ordered Ga0.25Al0.75P (P-43m, cubic), Pt_Al defect, ordered structure, atoms exchanged with the bulk elements by rev-vdW-DF2 with HSE06 band edges (remark: not checked against measurements) => formation energy with the Fermi level at midgap 2.44 eV, favored charge state for the Fermi level at the gap center 0.00 e
Co(CH2CHCH2)(CO)3* + H* → Co(CO)3* + CH3CHCH2* step on Si-terminated CoSi2(111) bearing a H precoverage of 8.1 atoms per nm², 1.49 nm² surface supercell by RPBE//rev-vdW-DF2 (remark: the layer has a lower arrangement that the search missed; the barrier may be far too high, as the path may not begin at the reactant's lowest pose; only an estimate, as no saddle converged) => barrier height from the separately adsorbed reactants 1.86 eV
bare (0001) β-Si3N4, surface Si atom (bonded to 3 N, and to N of the adsorbate; 0.2 Å below the adsorbate-free surface's top heavy atom) beside reacted SiH3(NMe2) (split into C2H8NSi (on N and Si) and H (on Si)), coverage 0.67 × 10¹⁴ cm⁻² by PBEsol ΔSCF on r²SCAN+rVV10 geometries (remark: its lab check passed, but had no case like this; the surface is metastable, as it has a lower form; other products may be lower) => Si 2p3/2 core-level binding energy (CLBE, from the surface's pre-adsorption vacuum level, aligned to one measured peak) 106.96 eV, Si 2p3/2 relative binding energy (substrate line set to zero) 0.24 eV
monoclinic gallium(III) oxide, K_Ga defect, charge +2, spin 2, on the Ga site with 4 O at a mean 1.84 Å, about C1 symmetry, nucleus: O with 3 Ga at 1.86 to 2.01 Å, 5.29 Å from the atom with the most spin by PBEsol on HSE06 geometries (remark: a lower, rearranged state exists; the ground state is unsure) => isotropic hyperfine parameter a for ¹⁷O -7.73 MHz, anisotropic ¹⁷O hyperfine coupling constant b (A∥ = a + 2b) -15.2 MHz, quadrupolar coupling constant χ of oxygen-17 2.88 MHz, Voronoi spin population of the atom 0.383 electrons
cubic ZnS (F-43m) doped with In on 6.25% of the Zn sites (1.6×10²¹ cm⁻³), neutral dopants arranged periodically, fixed undoped r2SCAN cell, without spin-orbit interaction by r²SCAN (remark: not checked against measurements; its carriers are neither clearly free nor bound) => calculated centroid of the majority-spin In s-derived in-gap level, measured from the valence band maximum 2.58 eV, calculated E − EV at the bottom of the majority-spin In s gap level 2.28 eV, calculated E_top of the majority-spin In s gap level − E_VBM 2.63 eV, percent occupancy of the majority-spin In s level in the forbidden gap 97 %, In site projection of the spin-majority In s-derived gap state 44 %
diamond-cubic germanium (Fd-3m, cubic), Cu_Ge defect, at the measured lattice, charge -1, spin 1, about C3v symmetry, nucleus: Ge with 4 Ge at 2.44 to 2.45 Å, 3.96 Å from the atom with the most spin, mean of 3 alike by DD-PBE0 on HSE06 geometries (remark: the ground state is unsure; probably depends on the cell's size; sensitive to the k-mesh) => Voronoi spin population of the atom 0.018 electrons
wurtzite GaN (P63mc), In on Ga's site next to Mn on Ga's site, charge +1, spin 3/2, about C1 symmetry by HSE06 => total spin population on the Ga atoms 0.10 electrons, total spin population on the In atoms 0.01 electrons, total spin population on the Mn atoms 3.09 electrons, total spin population on the N atoms -0.20 electrons
bare CoO(100), reaction CoCl2* + NH3(g) → CoCl2(NH3)* at a top Co atom (originally bonded to 5 O), 1.42 nm² cell by rev-vdW-DF2//r²SCAN+rVV10 (remark: not checked against measurements; its electronic state is in doubt) => ΔE of ligand uptake -0.74 eV
H/Si(100)-(2×1) (1 ML, one H per dimer atom), Co atom (in C2HCoO2; bonded to H and 2 C, and to 3 Si of the surface) of the adsorbed product of the step Si-H* + CoCp(CO)2 → Si-Co(CO)2* + CpH, coverage 0.85 × 10¹⁴ cm⁻² by r²SCAN ΔSCF on r²SCAN+rVV10 geometries (remark: its lab check passed, but had no case like this; its calibration, in a metal, may not carry over; the product may have lower forms; less sure for a transition metal in a compound) => Co 2p3/2 core-level binding energy (CLBE, from the surface's pre-adsorption vacuum level, aligned to one measured peak) 784.22 eV
dried amorphous SiO2, with strained, exposed Si and 1.4 free OH per nm², band of the antisymmetric Si-C stretch of CH3 bonded to Si (mixed with the rock of CH3 bonded to Si; 2 modes per cell) at the reacting site after the step O-H* + SiMe3(NMe2) → O-SiMe3* + HNMe2, 1.5 nm² cell by r²SCAN+rVV10 (remark: not checked against measurements; one small patch, and a learned potential made the glass; the product may have lower forms) => surface-normal component of the infrared intensity per cell 1.3 km/mol
the gas-phase reaction Zr(OH)(OMe)3 → Zr(OH)(OMe)2 + OMe by a collision-limit estimate on r²SCAN-D4//PBE0-D3(BJ) (remark: not checked against measurements) => upper-limit estimate of log10(k∞ / s⁻¹) at T = 200 °C -30.6, upper-limit estimate of log10(k∞ / s⁻¹) at T = 300 °C -21.9, upper-limit estimate of log10(k∞ / s⁻¹) at T = 400 °C -15.8
monoclinic zirconium dioxide (P21/c, monoclinic), La_Zr defect, overall spin moment 3 μB when the defect charge is +2, 2 μB when it is +1 by HISS (remark: the same atoms are lower as another defect; such values missed their lab check) => effective phonon energy at charge +2, +2/+1 configuration coordinate 34 meV, Franck–Condon relaxation energy in charge state +1 after a vertical transition from charge state +2 1.48 eV, Huang–Rhys factor in charge state +1, starting from the geometry of charge state +2 37, effective phonon energy at charge +1, +2/+1 configuration coordinate 36 meV, PL FWHM (0 K, electron capture, initial charge +2) 0.59 eV